{"compound": "KTi3Mo10S26", "space_group": "P63/m", "system": "(10-10) surface", "method": "RPBE", "adsorption energy of H by RPBE [eV]": -0.89, "adsorption energy of OH by RPBE [eV]": -1.68, "adsorption energy of H less that of OH by RPBE [eV]": 0.79}
{"compound": "Pd3AsS5(0 0 1)", "space_group": "P212121", "method": "RPBE", "remark": "relaxed again to a c axis 27% longer than its try's", "adsorption energy of H by RPBE [eV]": -0.25}
{"compound": "NiPd4Pt8Al(0001)", "space_group": "R-3m", "method": "RPBE", "adsorption energy of H by RPBE [eV]": -0.40, "adsorption energy of OH by RPBE [eV]": 0.84, "adsorption energy of H less that of OH by RPBE [eV]": -1.24}
{"compound": "antiperovskite Ni3ZnC(1 0 0)", "method": "RPBE", "adsorption energy of H by RPBE [eV]": -0.39}